Compound  Space group  System  Theory  Remark  Result
H interstitial in amorphous In-Ga-Zn-O (In:Ga:Zn = 1:3:2)  -  S3 (168-atom structural model)  r2SCAN  a learned potential made the glass; the activation energy is too high, to judge by measurements  long-range migration barrier from the lowest-energy site, charge state +1 1.54 eV
otherwise H-covered Ge(001)-2×1  -  reaction SiH2Cl2(g) → SiHCl2* + H* (dissociative adsorption; SiHCl2 goes to the Sn atom and H to the Ge atom) at the two atoms of one dimer (bare Ge and bare Sn), 2.56 nm² cell  rev-vdW-DF2//r2SCAN+rVV10  r2SCAN+rVV10 missed its lab check on barriers; one fragment hasn't reached its own site; the saddle may be that of another motion  activation energy (largest minimum-to-saddle rise) 0.59 eV; relative energy of the transition state (zero = separated reactants) 0.18 eV; Ea,overall (largest energy increase from any state to a later one) 0.59 eV
ditantalum nitride (Ta2N)  P-3m1  freestanding NW (wire axis ∥ [2-1-10], D = 1.15 nm), 24 atoms per unit cell, composition Ta16N8  PBEsol on rescaled r2SCAN geometries  this method missed its lab check on elements' work functions  workfunction ϕ 4.30 eV
vacant C site near the interface of SiO2 on 4H-SiC(1-100)  -  at a depth of 2.1 Å in the 4H-SiC from interface 2, site bound to 4 Si  HSE06  one site in one model; this method missed its lab check  ε(0/-1) − E_VBM, 4H-SiC 2.63 eV; 0/-1 charge-transition level with respect to the 4H-SiC CBM, positive below it 0.51 eV; thermodynamic transition level ε(0/-1) relative to the valence band maximum of amorphous SiO2 5.12 eV; (0/-1) charge transition level below the CBM of amorphous SiO2 2.35 eV; ε(-1/-2) − E_VBM, 4H-SiC 2.90 eV; -1/-2 charge-transition level with respect to the 4H-SiC CBM, positive below it 0.23 eV
Pt(CO) adsorbate on Pt(111)  -  -  RPBE//rev-vdW-DF2  the same calculation in rev-vdW-DF2 missed its lab check  ΔE_form (ref. Pt(s), CH4(g), H2O(g), H2(g)) 1.79 eV
amorphous gallium-zinc oxide (5:1 Ga:Zn)  -  O atom (bonded to 2 Ga and 1 Zn; 3.02 Å from the defect) at interstitial H (charge +1; as a hydroxyl; nearest metals Ga at 2.3 Å, Ga at 2.4 Å, Ga at 2.6 Å, Zn at 2.6 Å and Ga at 3.1 Å)  LAK on r2SCAN geometries  such values missed their lab check; a learned potential made the glass; the sign means little, as η is near 1  ¹⁷O C_Q 4.76 MHz
wurtzite gallium nitride  -  substitutional lithium on the gallium site paired with a beryllium interstitial, charge +1, spin 1/2, about Cs symmetry, nucleus: Ga with 4 N at 1.94 to 1.95 Å, 3.49 Å from the atom with the most spin  r2SCAN on HSE06 geometries  -  ⁶⁹Ga quadrupole coupling constant -1.94 MHz; spin-up minus spin-down electron count in the atom's Voronoi cell -0.002 electrons
(101) surface of α-cristobalite SiO2 with a single-silanol density of 4.9 nm⁻²  -  C atom (in C10H16, which has no bond to the surface; bonded to 3 C; one of 4 alike) of reacted Sr(C5Me5)2 (split into C10H15Sr (on O) and C10H16 (with H from the slab, with no bond to the surface)), adsorbed at an areal density of 0.61/nm²  PBEsol ΔSCF on r2SCAN+rVV10 geometries  its lab check passed, but had no case like this; other products may be lower  C 1s binding energy (referenced to the vacuum level of the adsorbate-free surface, calibrated to one measured line) 289.67 eV
CdTe (F-43m) with Al on 6.25% of the Cd sites (9.0×10²⁰ cm⁻³)  -  periodic array of neutral dopants, at the undoped r2SCAN+rVV10 lattice, no spin-orbit coupling  r2SCAN  not checked against measurements  calculated Eg (undoped host) 1.208 eV
hydroxylated monoclinic HfO2 (-111) facet with 2.3 terminal OH and 2.3 μ-OH groups per nm²  -  O atom (in C8H19HfO3; bonded to C and Hf) of the adsorbed product of the step O-Hf(OtBu)3* + H2O → O-Hf(OH)(OtBu)2* + tBuOH (earlier: Hf(OtBu)4 binds at O-H and loses OtBu as tBuOH), adsorbed at an areal density of 0.76/nm²  r2SCAN ΔSCF on r2SCAN+rVV10 geometries  its lab check passed, but had no case like this; the product may have lower forms  O 1s binding energy (referenced to the vacuum level of the adsorbate-free surface, calibrated to one measured line) 536.29 eV; binding energy offset of the oxygen 1s photoemission peak from the substrate's own peak 1.08 eV; initial-state contribution to the O 1s core-level shift relative to the substrate peak 0.33 eV; final-state term of ΔEB(O 1s) relative to the substrate peak 0.75 eV
gas-phase oxidative addition IrCp(CO) + GeH4 → IrH(GeH3)Cp(CO)  -  -  PW6B95-D3(BJ)//ωB97X-D3(BJ)  the same calculation in ωB97M-V missed its lab check on transition metals' reaction enthalpies; strong spin-orbit coupling is left out  enthalpy of reaction at 298 K -281.4 kJ mol⁻¹
SiF3 adsorbed on the silicon-terminated (112) face of tetragonal WSi2 already covered with 9.6 fluorine atoms per square nanometer  -  1.24 nm² of surface per periodic cell  rev-vdW-DF2  the surface itself rearranges; the layer rearranges into a higher form than its reference, and a lower one may exist; an adsorbed state may be short-lived; may include a further rebuilding of the surface  total net Bader charge summed over the adsorbate atoms -0.03 e; adsorption-induced work function change 0.20 eV; harmonic ν_max of the adsorbate 935 cm⁻¹
beta-gallium oxide  C2/m  substitutional titanium on the gallium site, charge 0, spin 1/2, on the Ga site with 6 O at a mean 2.00 Å, about Cs symmetry, nucleus: Ti with 6 O at 1.96 to 2.14 Å, part of the defect and with the most spin  HSE06  not checked against measurements  ⁴⁷Ti quadrupolar coupling constant 38.9 MHz; asymmetry parameter η 0.28
reaction Co(iPr-amd)2* → Co(CH3CH(CH3)NC(CH2)NCH(CH3)CH3)(iPr-amd)* + H* on Si-terminated CoSi2(111) precovered with 4.0 I per nm²  -  1.49 nm² cell, iPr-amd: N,N'-diisopropylacetamidinate  optB88-vdW//rev-vdW-DF2  the same calculation in rev-vdW-DF2 missed its lab check on clean surfaces' barriers  energy barrier for the surface reaction from the adsorbed initial state 1.69 eV
4H-silicon carbide  -  silicon antisite on the carbon site paired with a fluorine interstitial, C(h) site, total magnetization 0 μ_B (q = +1) and 1 μ_B (q = 0), metastable structure at q = +1  DD-r2SCAN + one-dimensional multiphonon theory with HSE06 coupling  one charge is never the lowest (negative U); the carrier changes its orbital on the way; one vibration describes it poorly; from an extrapolated curve; other routes probably dominate; such values missed their lab check badly, and real capture can be far faster  direct NMP electron capture cross section, 300 K, charge state +1 1.8e-14 cm²
oxygen vacancy near the a-La2O3/a-HfO2 interface  -  in the amorphous HfO2, 0.5 Å away from interface 1  r2SCAN  one site in one model; one charge is only metastable; the glass itself may hold the carrier; the same calculation in HSE06 missed its lab check  thermodynamic transition level ε(-1/-2) relative to the valence band maximum of amorphous La2O3 3.75 eV
splitting of Ni(CO)3* into co-products Ni(CO)2* and CO* on the (111) face of nickel  -  -  optB88-vdW//rev-vdW-DF2  the same calculation in rev-vdW-DF2 missed its lab check; no saddle was found on the path  energy of the highest point on the proposed path relative to the adsorbed reactant 0.00 eV
gaseous Mn(C17H23)2 (C17H23 has SMILES CC(C)(C)c1c[c-](C(C)(C)C)c2ccccc12)  -  of the crystal in space group P21/c, Z = 4 (primitive cell)  rev-vdW-DF2  -  molecular dipole moment 1.60 D; average manganese–carbon bond length 2.390 Å
zinc-blende cadmium telluride  F-43m  substitutional arsenic on the tellurium site paired with substitutional phosphorus on the tellurium site, charge +2, atom: As with 1 P at 2.34 Å, 2 Cd at 2.65 to 2.85 Å and 1 Te at 2.71 Å, part of the defect  HSE06 ΔSCF on r2SCAN geometries  such values missed their lab check  As 3d XPS chemical shift vs. As on the Te site (q = -1) 2.33 eV
amorphous indium-zinc oxide (1:2 In:Zn)  -  O atom (neighbours Zn at 1.92 Å (which has 4 O), Zn at 2.13 Å (5 O), In at 2.19 Å (6 O), In at 2.24 Å (5 O)), defect-free, melt-quenched sample 4, broadened by 1 eV, energy scale aligned to the experimental peak of ZnO  r2SCAN with half a core hole  not checked against measurements; a learned potential made the glass  O K-edge σ_abs at peak 1 of 4 1.14 Mb; O K-edge XANES peak height (absolute cross section, 2nd of 4 peaks) 0.70 Mb; peak absorption cross section σ_peak at the oxygen K edge (3rd peak out of 4) 0.81 Mb; cross section at the 4th of 4 maxima in the O K-edge XANES 0.46 Mb
rhodium (Rh)  Fm-3m  vacancy-assisted cadmium migration, substituting for Rh, as a complex with a vacant Rh site  r2SCAN  this method missed its lab check on differences between solutes  Q with thermal equilibrium vacancies 3.45 eV; activation energy of diffusion at a fixed vacancy concentration 1.60 eV
interstitial Si near the interface of HfO2/SiO2 on Si(001)  -  1.7 Å into the amorphous SiO2 from interface 2, the first interface of SiO2 with HfO2, bonded to 2 O at charge +2, bonded to 3 O + 1 Si at charge 0  HSE06  one site in one model; this method missed its lab check  Fermi-contact term A_iso for Si-29, atom of highest spin density, q = +1 -128.6 MHz
amorphous indium-gallium oxide (1:2 In:Ga)  -  O atom (bonded to 1 In and 2 Ga; 3.30 Å from the defect) at an O vacancy (charge 0; the missing O was bonded to 2 In and 1 Ga; nearest metals Ga at 1.6 Å, In at 1.7 Å, In at 2.7 Å, In at 2.9 Å and Ga at 3.4 Å)  LAK on r2SCAN geometries  such values missed their lab check; a learned potential made the glass  ¹⁷O C_Q 5.74 MHz
hydroxylated α-Al2O3(0001) surface with 15.3 bridging OH groups per nm²  -  band of the bend of OH bonded to two Al (the 2nd highest in wavenumber of 3 such; 2 modes per cell) at the reacting site before the step O-H* + Si(nPr)Cl3 → O-Si(nPr)Cl2* + HCl, cell covering 1.4 square nanometres  PBEsol  not checked against measurements; less sure, as it couples to atoms that were held  IR intensity per cell from the dynamic dipole normal to the surface 6.0 km/mol
c-silicon  -  bismuth at a substitutional site paired with selenium at a substitutional site, charge 0, spin 1/2, about C3v symmetry, nucleus: Si with 4 Si at 2.36 to 2.37 Å, 5.81 Å from the atom with the most spin, mean of 6 alike  PBEsol on HSE06 geometries  probably depends on the cell's size  spin-up minus spin-down electron count in the atom's Voronoi cell 0.007 electrons
parallel bilayer of CdI2-type ZnCl2 on GaS in AbbA CaB stacking  -  stacking order: bottom → top, anions: uppercase, in-plane lattices: strained to match  rev-vdW-DF2  not checked against measurements  VBM relative to the vacuum level above -6.353 eV; vacuum-aligned CBM (top-side vacuum reference) -3.876 eV
reactant complex of the gas-phase abstraction ScCp2Cl + CH3 → ScCp2 + CH3Cl  -  in the doublet electronic state  r2SCAN-D4//ωB97X-D3(BJ)  not checked against measurements  H − H(separated reactants) at 298 K -20.0 kJ mol⁻¹
CH3CHCHC(ads) → CH3CCHC(ads) + H(ads) on the Ir(100) surface  -  -  rev-vdW-DF2  this method missed its lab check  energy barrier for the surface reaction from the adsorbed initial state 0.60 eV
rearranged configuration of F- and NH-bearing amorphous Si3N4  -  one impact of a neutral 50 eV Ar atom, incident at 55° from the normal, on a line that passes 0.90 Å from H 0.7 Å above the top and 0.89 Å from N at the top, slab at 0 K, depths below the host's highest atom, negative above it  r2SCAN molecular dynamics  one trajectory, not a mean; a learned potential made the glass  projectile depth position (t = 0.8 fs) -1.96 Å; projectile depth position (t = 5 fs) -1.58 Å; projectile depth position (t = 9.2 fs) -1.21 Å; projectile depth position (t = 13.4 fs) -0.84 Å; projectile depth position (t = 17.7 fs) -0.47 Å; projectile depth position (t = 21.9 fs) -0.13 Å
oxygen vacancy near the a-Hf0.5Zr0.5O2/a-SiO2 interface  -  5.4 Å into the amorphous SiO2 from interface 1, total charge 0, reaction: Si-Si + H2 → Si-H + H-Si  HISS  one path at one site in one model; not checked against measurements  activation energy of the forward reaction 3.51 eV
product complex of the gas-phase ligand exchange Co(acac)2 + AlH(CH3)2 → CoH(acac) + Al(acac)(CH3)2  -  quartet; acac: acetylacetonate  ωB97X-D3(BJ)  -  distance between the Al and O atoms that become bonded in the reaction 1.87 Å; Mayer bond index of the Al-O bond that the reaction creates 1.18
HfZrO4  Pc  Au on Hf's site, net spin 0 μB at charge +1 and 1 μB at charge 0  HISS  from an extrapolated curve; such barriers missed their lab check, and real ones can be far lower  classical electron capture barrier at charge +1 from the configuration coordinate diagram 1.80 eV